{"compound": "α-cristobalite SiO2(101) with 4.9 single silanols per nm²", "system": "band of the rock of CH3 bonded to Al (5 modes per cell) at the reacting site after the step O-SiMe3* + Al2Me6 → O-Al2Me5* + SiMe4 (earlier: SiMe3(NMe2) binds at O-H and loses NMe2 as HNMe2), 1.6 nm² cell", "method": "r2SCAN+rVV10", "remark": "such values missed their lab check in r2SCAN+rVV10; the product may have lower forms; less sure, as it couples to atoms that were held", "intensity-weighted centroid of the harmonic frequencies [1/cm]": 619, "harmonic frequency of the deuterated isotopologue (D replacing H) [1/cm]": 491}
{"compound": "HfO2", "space_group": "Pca21", "system": "Y on Hf's site next to interstitial H, charge -2, C1 symmetry, local vibrational mode: the 3rd highest of 3", "method": "HSE06 at r2SCAN's lattice", "harmonic wavenumber for a supercell of 96 lattice sites with single-k-point sampling [1/cm]": 1135}